Computed values

Compound & Case & Theory & Remark & Result \\
\hline
m-phase HfO$_{2}$ (P21/c) containing magnesium at 3.12% and tantalum at 6.25% of all cations & stress-free, one quasi-random Hf29Ta2MgO64 cell & r2SCAN & - & ⟨ε^S⟩, static relative permittivity 18.2; smallest principal component of the clamped static dielectric tensor 14.9; middle principal static relative permittivity at fixed strain 18.9; largest principal static dielectric constant at fixed strain 20.7 \\
rock-salt MgO with 1 Cd for Mg in 16 formula units & stress-free, space group Im-3m, pseudocubic axes a ≤ b ≤ c, single domain at 0 K and fixed strain & r2SCAN+rVV10 with PBEsol's Born charges and ε∞ & this method missed its lab check; r2SCAN+rVV10 misses the rise in permittivity seen in real (Be,Mg)O films & orientationally averaged static dielectric constant 10.5; static k-value in the a direction 10.5; static dielectric constant along b 10.5; static dielectric tensor component ε$_{cc}$ 10.5 \\
monoclinic (P21/c) HfO2 with Sc on 12.5% of the cation sites and W on 6.25% of the cation sites & stress-free, one quasi-random Hf26Sc4W2O64 cell & PBEsol & - & ⟨ε^S⟩, static relative permittivity 19.5; smallest principal component of the clamped static dielectric tensor 15.8; middle principal static relative permittivity at fixed strain 20.2; largest principal static dielectric constant at fixed strain 22.5 \\
CaTiO$_{3}$ (perovskite, 8 f.u.) with 1 Zn-for-Ti and 2 Ta-for-Ti substitutions & lowest arrangement found, stress-free, space group P1, pseudocubic axes a ≤ b ≤ c, single domain at 0 K and fixed strain & PBEsol & the same calculation in r2SCAN+rVV10 missed its lab check; the cell is polar, so this may be a frozen ferroelectric's response; r2SCAN+rVV10 overestimates undoped CaTiO3's permittivity & orientationally averaged static dielectric constant 126; static k-value in the a direction 151; static dielectric constant along b 165; static dielectric tensor component ε$_{cc}$ 62.6 \\
Ruddlesden-Popper Sr5Ti4O13 with 1 Sn for Ti in 2 formula units & stress-free, space group C2, the ideal Ruddlesden-Popper cell's axes a ≤ b, single domain at 0 K and fixed strain & LDA & the same calculation in r2SCAN+rVV10 missed its lab check; functionals disagree on whether it's polar; its symmetry isn't settled & orientationally averaged static dielectric constant 127; static k-value in the a direction 167; static dielectric constant along b 171; static dielectric tensor component ε$_{cc}$ 42.8 \\
monoclinic (P21/c) Hf0.5Zr0.5O2 with Sr on 6.25% of the cation sites and Ta on 12.5% of the cation sites & stress-free, one quasi-random Hf13Zr13Ta4Sr2O64 cell & HSE06 & - & ⟨ε^S⟩, static relative permittivity 20.0; smallest principal component of the clamped static dielectric tensor 16.0; middle principal static relative permittivity at fixed strain 21.3; largest principal static dielectric constant at fixed strain 22.5 \\
monoclinic (P21/c) Hf0.5Zr0.5O2 with Gd on 12.5% of the cation sites and F on 6.25% of the anion sites & stress-free, one quasi-random Hf14Zr14Gd4O60F4 cell & LDA & - & ⟨ε^S⟩, static relative permittivity 17.7; smallest principal component of the clamped static dielectric tensor 14.9; middle principal static relative permittivity at fixed strain 18.5; largest principal static dielectric constant at fixed strain 19.6 \\
Al,Cl-codoped monoclinic ZrO$_{2}$ (P21/c) with Al on 3.12% of cation sites and Cl on 1.56% of anion sites & stress-free, one quasi-random Zr31AlO63Cl cell & r2SCAN & - & ⟨ε^S⟩, static relative permittivity 19.9; smallest principal component of the clamped static dielectric tensor 16.7; middle principal static relative permittivity at fixed strain 20.7; largest principal static dielectric constant at fixed strain 22.3 \\
ferroelectric orthorhombic HfO$_{2}$ (space group Pca21) with 1.56% of the anion sites occupied by Se & stress-free, Hf32O63Se cell & LDA & - & ⟨ε^S⟩, static relative permittivity 21.8; clamped static relative permittivity along a (long axis) 19.7; static dielectric constant along b at fixed strain 24.1; ε$_{33}$^S (static, polar axis c) 21.5 \\
rock-salt MgO with 1 Hf for Mg and 1 Mg vacancy in 16 formula units & lowest arrangement found, stress-free, space group I4/mmm, pseudocubic axes a ≤ b ≤ c, single domain at 0 K and fixed strain & r2SCAN+rVV10 with PBEsol's Born charges and ε∞ & this method missed its lab check; r2SCAN+rVV10 misses the rise in permittivity seen in real (Be,Mg)O films & orientationally averaged static dielectric constant 10.9; static k-value in the a direction 10.8; static dielectric constant along b 10.8; static dielectric tensor component ε$_{cc}$ 11.3 \\
Al,F-codoped monoclinic Hf$_{0.5}$Zr$_{0.5}$O$_{2}$ (P21/c) with Al on 6.25% of cation sites and F on 3.12% of anion sites & stress-free, one quasi-random Hf15Zr15Al2O62F2 cell & HSE06 & - & ⟨ε^S⟩, static relative permittivity 17.9; smallest principal component of the clamped static dielectric tensor 15.2; middle principal static relative permittivity at fixed strain 19.1; largest principal static dielectric constant at fixed strain 19.5 \\
monoclinic HfO$_{2}$ (P21/c) with Mg on 3.12% of its metal sites, 1.56% of its O sites vacant as charge compensation and an extra 1.56% vacant without it & stress-free, one quasi-random Hf31MgO62 cell & r2SCAN+rVV10 & not checked against measurements & ⟨ε^S⟩, static relative permittivity 17.1; average high-frequency dielectric constant ε$_{∞}$ 4.67; smallest principal component of the clamped static dielectric tensor 14.2; middle principal static relative permittivity at fixed strain 17.8; largest principal static dielectric constant at fixed strain 19.2 \\
monoclinic (P21/c) ZrO2 with Al on 3.12% of the cation sites and V on 3.12% of the cation sites & stress-free, one quasi-random Zr30AlVO64 cell & HSE06 & - & ⟨ε^S⟩, static relative permittivity 20.2; smallest principal component of the clamped static dielectric tensor 16.7; middle principal static relative permittivity at fixed strain 20.9; largest principal static dielectric constant at fixed strain 23.1 \\
Ruddlesden-Popper phase Sr$_{4}$Ti$_{3}$O$_{10}$ with 2 La-for-Sr and 2 Sc-for-Ti substitutions per 2 formula units & lowest arrangement found, stress-free, space group P1, the ideal Ruddlesden-Popper cell's axes a ≤ b, single domain at 0 K and fixed strain & LDA & the same calculation in r2SCAN+rVV10 missed its lab check; the Ruddlesden-Popper cell can't hold tilts that may lower it & orientationally averaged static dielectric constant 58.8; static k-value in the a direction 78.5; static dielectric constant along b 73.0; static dielectric tensor component ε$_{cc}$ 24.9 \\
polar orthorhombic (Pca21) Hf0.5Zr0.5O2 with Sc on 3.12% of the cation sites and H on 1.56% of the anion sites & stress-free, one quasi-random Zr16Hf15ScO63H cell & PBEsol & - & ⟨ε^S⟩, static relative permittivity 24.0; clamped static relative permittivity along a (long axis) 21.1; static dielectric constant along b at fixed strain 26.2; ε$_{33}$^S (static, polar axis c) 24.9 \\
Hf$_{0.5}$Zr$_{0.5}$O$_{2}$ in the tetragonal P42/nmc structure with Pr replacing 6.25% of the cations, charge-balanced by vacancies on 1.56% of the O sites & stress-free, one quasi-random Hf15Zr15Pr2O63 cell & r2SCAN+rVV10 & this method missed its lab check; the tetragonal cell is distorted, and is tetragonal only on average & ⟨ε^S⟩, static relative permittivity 53.0; smallest principal component of the clamped static dielectric tensor 21.8; middle principal static relative permittivity at fixed strain 48.7; largest principal static dielectric constant at fixed strain 88.6 \\
anatase-type TiO$_{2}$ with Ti-site co-doping by 3 Sb and 1 Li per 16 formula units & lowest arrangement found, stress-free, space group C2, the ideal anatase cell's axes a ≤ b, single domain at 0 K and fixed strain & r2SCAN+rVV10 with PBEsol's Born charges and ε∞ & this method missed its lab check & orientationally averaged static dielectric constant 30.9; static k-value in the a direction 36.3; static dielectric constant along b 36.3; static dielectric tensor component ε$_{cc}$ 20.0 \\
TiO$_{2}$ (rutile, 8 f.u.) with Zn-for-Ti substitution (×1) and interstitial Zn (×1) & lowest arrangement found, stress-free, space group P1, the ideal rutile cell's axes a ≤ b, single domain at 0 K and fixed strain & r2SCAN+rVV10 with PBEsol's Born charges and ε∞ & this method missed its lab check; functionals give different forms of the rutile cell; a very soft mode makes the permittivity uncertain along one axis; functionals disagree over twofold along one direction; functionals disagree on whether it's polar; the cell is polar, so this may be a frozen ferroelectric's response; undoped rutile TiO2 comes out much too soft & orientationally averaged static dielectric constant 128; static k-value in the a direction 157; static dielectric constant along b 105; static dielectric tensor component ε$_{cc}$ 122 \\
baddeleyite-type HfO$_{2}$ (P21/c) containing compensating V_O on 3.12% of the O sublattice and 12.5% Y (cation basis) that fills in turn neighboring cation planes whose normal is the polar phase's b axis & stress-free, Hf28Y4O62 cell & r2SCAN & - & ⟨ε^S⟩, static relative permittivity 17.5; smallest principal component of the clamped static dielectric tensor 15.1; middle principal static relative permittivity at fixed strain 18.4; largest principal static dielectric constant at fixed strain 18.9 \\
layer-doped Pca21 ZrO$_{2}$ (Al cation fraction 12.5%, adjacent cation planes parallel to the ab plane filled in succession, charge compensated by vacancies on 3.12% of the O sublattice) & stress-free, Zr28Al4O62 cell & r2SCAN+rVV10 & the polar phase is strongly distorted & ⟨ε^S⟩, static relative permittivity 26.3; clamped static relative permittivity along a (long axis) 20.2; static dielectric constant along b at fixed strain 27.8; ε$_{33}$^S (static, polar axis c) 30.7 \\
polar o-HfO$_{2}$ co-doped on the cation sublattice with Y (3.12%) and V (3.12%) & stress-free, one quasi-random Hf30YVO64 cell & HSE06 & - & ⟨ε^S⟩, static relative permittivity 23.3; clamped static relative permittivity along a (long axis) 19.9; static dielectric constant along b at fixed strain 25.4; ε$_{33}$^S (static, polar axis c) 24.5 \\
m-phase ZrO$_{2}$ (P21/c) containing silicon at 3.12% and tin at 3.12% of all cations & stress-free, one quasi-random Zr30SiSnO64 cell & r2SCAN+rVV10 & - & ⟨ε^S⟩, static relative permittivity 19.1; smallest principal component of the clamped static dielectric tensor 15.9; middle principal static relative permittivity at fixed strain 19.6; largest principal static dielectric constant at fixed strain 21.7 \\
BaTiO$_{3}$ perovskite with 2 Na on Ba sites and 1 oxygen vacancy per 8 f.u. & lowest arrangement found, stress-free, space group Pm, pseudocubic axes a ≤ b ≤ c, single domain at 0 K and fixed strain & PBEsol & the same calculation in r2SCAN+rVV10 missed its lab check; a very soft mode makes the permittivity uncertain along one axis; the cell is polar, so this may be a frozen ferroelectric's response & orientationally averaged static dielectric constant 161; static k-value in the a direction 398; static dielectric constant along b 56.6; static dielectric tensor component ε$_{cc}$ 28.6 \\
perovskite BaZrO$_{3}$ with 1 Zr replaced by In and 1 O by F in a supercell of 8 formula units & lowest arrangement found, stress-free, space group Pm, pseudocubic axes a ≤ b ≤ c, single domain at 0 K and fixed strain & PBEsol & the same calculation in r2SCAN+rVV10 missed its lab check; the cell is polar, so this may be a frozen ferroelectric's response; its symmetry isn't settled & orientationally averaged static dielectric constant 45.5; static k-value in the a direction 44.3; static dielectric constant along b 41.0; static dielectric tensor component ε$_{cc}$ 51.2 \\
LaLuO$_{3}$ perovskite & (111) film at -2% biaxial strain, space group P21/c, pseudocubic axes a ≤ b ≤ c, single domain at 0 K and fixed strain & PBEsol & not checked against measurements & orientationally averaged static dielectric constant 29.1; out-of-plane ε(0) 30.4; static k-value in the a direction 33.2; static dielectric constant along b 27.1; static dielectric tensor component ε$_{cc}$ 27.1 \\
polar o-ZrO$_{2}$ co-doped on the cation sublattice with La (12.5%) and W (6.25%) & stress-free, one quasi-random Zr26La4W2O64 cell & LDA & - & ⟨ε^S⟩, static relative permittivity 31.4; clamped static relative permittivity along a (long axis) 23.3; static dielectric constant along b at fixed strain 34.3; ε$_{33}$^S (static, polar axis c) 36.4 \\
Gd–Si co-doped polar o-phase Hf$_{0.5}$Zr$_{0.5}$O$_{2}$ (Pca2_1) with Gd on 6.25% and Si on 3.12% of cation sites, compensated by vacancies on 1.56% of O sites & stress-free, one quasi-random Zr15Hf14Gd2SiO63 cell & LDA & - & ⟨ε^S⟩, static relative permittivity 24.6; clamped static relative permittivity along a (long axis) 20.8; static dielectric constant along b at fixed strain 25.9; ε$_{33}$^S (static, polar axis c) 27.1 \\
tetragonal P42/nmc HfO$_{2}$ with La substituting 3.12% of the cation sites and H substituting 1.56% of the anion sites & stress-free, one quasi-random Hf31LaO63H cell & LDA & the same calculation in r2SCAN+rVV10 missed its lab check; the cell is held, and may deform if free; linear only in small fields; functionals disagree widely & ⟨ε^S⟩, static relative permittivity 61.2; smallest principal component of the clamped static dielectric tensor 19.5; middle principal static relative permittivity at fixed strain 73.6; largest principal static dielectric constant at fixed strain 90.6 \\
perovskite SrTiO$_{3}$ with 1 Sr replaced by Nd and 1 Ti by Al in a supercell of 8 formula units & one quasi-random cell, stress-free, space group P1, pseudocubic axes a ≤ b ≤ c, single domain at 0 K and fixed strain & LDA & the same calculation in r2SCAN+rVV10 missed its lab check; the cell is polar, so this may be a frozen ferroelectric's response; omits the quantum motion that keeps real SrTiO3 non-polar & orientationally averaged static dielectric constant 150; static k-value in the a direction 151; static dielectric constant along b 148; static dielectric tensor component ε$_{cc}$ 151 \\
Ruddlesden-Popper Sr$_{4}$Ti$_{3}$O$_{10}$ with 4 Sr replaced by Ba per 2 formula units & lowest arrangement found, stress-free, space group Fmm2, the ideal Ruddlesden-Popper cell's axes a ≤ b, single domain at 0 K and fixed strain & PBEsol & the same calculation in r2SCAN+rVV10 missed its lab check; functionals disagree over twofold along one direction; functionals disagree on whether it's polar; the cell is polar, so this may be a frozen ferroelectric's response & orientationally averaged static dielectric constant 151; static k-value in the a direction 203; static dielectric constant along b 203; static dielectric tensor component ε$_{cc}$ 46.9 \\
tetragonal polymorph of HfO$_{2}$ (P42/nmc) with 3.12% of its cation sites taken by Mg and 3.12% by Mo & stress-free, one quasi-random Hf30MgMoO64 cell & r2SCAN & the same calculation in r2SCAN+rVV10 missed its lab check; the tetragonal cell is distorted, and is tetragonal only on average; the cell is held, and may deform if free & ⟨ε^S⟩, static relative permittivity 49.5; smallest principal component of the clamped static dielectric tensor 18.9; middle principal static relative permittivity at fixed strain 61.9; largest principal static dielectric constant at fixed strain 67.8 \\
rock-salt MgO with 2 Sc for Mg and 2 N for O in 16 formula units & lowest arrangement found, stress-free, space group Fmmm, pseudocubic axes a ≤ b ≤ c, single domain at 0 K and fixed strain & PBEsol & the same calculation in r2SCAN+rVV10 missed its lab check; r2SCAN+rVV10 misses the rise in permittivity seen in real (Be,Mg)O films & orientationally averaged static dielectric constant 12.7; static k-value in the a direction 12.1; static dielectric constant along b 13.0; static dielectric tensor component ε$_{cc}$ 13.0 \\